## Al$_2$InP$_3$ in Immm, in the GaAl$_2$P$_3$ lattice
HSE03 results
frequency of the lowest Γ-point optical mode (negative values denote imaginary frequencies): 84.04 cm^-1

## AlIn$_3$N$_3$As in Cm
PET-OMat-S (machine-learned potential) results
frequency of the lowest Γ-point optical mode (negative values denote imaginary frequencies): 86.43 cm^-1

## AgMgCsS$_2$ in Cmme
DFT-r2SCAN results
frequency of the lowest Γ-point optical mode (negative values denote imaginary frequencies): 32.19 cm^-1

## CrO in P4$_2$/mmc
SevenNet-0 (machine-learned potential) results
remark: not the ground state
frequency of the lowest Γ-point optical mode (negative values denote imaginary frequencies): 141.7 cm^-1

## Ir$_3$Co$_2$Ti$_3$ in P-62m, uniaxially strained by -2.4% along [0001]
DFT-PBEsol results
frequency of the lowest Γ-point optical mode (negative values denote imaginary frequencies): 88.40 cm^-1

## Nb$_4$Ta$_3$ in I4/mmm, -2.4% biaxial strain parallel to (001)
PET-OMAD-S (machine-learned potential) results
frequency of the lowest Γ-point optical mode (negative values denote imaginary frequencies): 40.92 cm^-1

## PdNiMnSe$_6$ in P312
r2SCAN+rVV10 results
remark: not the ground state
frequency of the lowest Γ-point optical mode (negative values denote imaginary frequencies): 91.91 cm^-1

## VSnTa$_2$S$_8$ in Pmm2
r2SCAN+D3(BJ) results
frequency of the lowest Γ-point optical mode (negative values denote imaginary frequencies): 17.58 cm^-1

## Bi$_2$CdSr$_2$ in Cmc2$_1$, in the Sr$_2$CdSb$_2$ lattice
DFT-PBEsol results
frequency of the lowest Γ-point optical mode (negative values denote imaginary frequencies): 36.89 cm^-1

## PbCdF$_6$ in R-3, +3% (0001) biaxial strain, out-of-plane dimension fixed
DFT-HSE06 results
remark: doubtful: it relaxed to a cell whose proportions differ from the given one's by over 8%
frequency of the lowest Γ-point optical mode (negative values denote imaginary frequencies): 47.01 cm^-1

## NiVC in P-62m
SevenNet-l3i5 (machine-learned potential) results
remark: doubtful: it relaxed to a cell whose proportions differ from the given one's by over 8%
frequency of the lowest Γ-point optical mode (negative values denote imaginary frequencies): -144.1 cm^-1

## PdTe in R-3m
r2SCAN+rVV10 results
frequency of the lowest Γ-point optical mode (negative values denote imaginary frequencies): 82.21 cm^-1

## MgCd7SSe7 in P3m1, -1.5% biaxial strain in the (0001) plane, other dimensions held
DFT-HSE06 results
frequency of the lowest Γ-point optical mode (negative values denote imaginary frequencies): 17.51 cm^-1

## Cd4Hg2S3TeSe2 in Cm
DFT-PBEsol results
frequency of the lowest Γ-point optical mode (negative values denote imaginary frequencies): 24.00 cm^-1

## Hg$_2$Mg$_3$Te$_5$ in R3m, at 2 GPa
DFT-PBEsol results
frequency of the lowest Γ-point optical mode (negative values denote imaginary frequencies): 14.02 cm^-1

## BAl$_4$Sb$_3$As$_2$ in R3m
DFT-PBEsol results
frequency of the lowest Γ-point optical mode (negative values denote imaginary frequencies): 36.78 cm^-1

## MnMgC2O6 in R-3
DFT-r2SCAN results
frequency of the lowest Γ-point optical mode (negative values denote imaginary frequencies): 177.6 cm^-1

## K$_3$SH in Pm-3m
DFT-PBEsol results
frequency of the lowest Γ-point optical mode (negative values denote imaginary frequencies): 33.30 cm^-1
average electronic part of the relative permittivity: 3.505
static refractive index n(0) averaged over directions: 1.872
birefringence (n$_e$ − n$_o$): 0.000

## B1 PbSe, shear strain of +2.25% between the [110] and [001] directions
rVV10 results
frequency of the lowest Γ-point optical mode (negative values denote imaginary frequencies): 36.07 cm^-1

## rhombohedral Cd5SSeTe3 in R3m, no. 160, +1.6% strain along [0001], no Poisson relaxation
DFT-r2SCAN results
frequency of the lowest Γ-point optical mode (negative values denote imaginary frequencies): 21.79 cm^-1

## Nb3TiMo4 in P4/mmm
MACE-MPA-0 (machine-learned potential) results
frequency of the lowest Γ-point optical mode (negative values denote imaginary frequencies): 46.95 cm^-1

## PdTi$_2$Mg$_2$ in I4/mmm
HISS results
frequency of the lowest Γ-point optical mode (negative values denote imaginary frequencies): 83.01 cm^-1

## CoCr$_2$ in Fd-3m
DFT-PBEsol results
frequency of the lowest Γ-point optical mode (negative values denote imaginary frequencies): 142.8 cm^-1

## CaN$_2$Cl$_2$ in C2/m
vdW-DF-cx results
frequency of the lowest Γ-point optical mode (negative values denote imaginary frequencies): 25.28 cm^-1